- hexagonal MgNiGe₃As₄ in P6₃/mmc: r2SCAN+rVV10 energy of formation 0.12 eV per atom